* I4RbSTa (space group C2): PET-OMat-S+D3(BJ) (machine-learned potential) volume 36 Å³/atom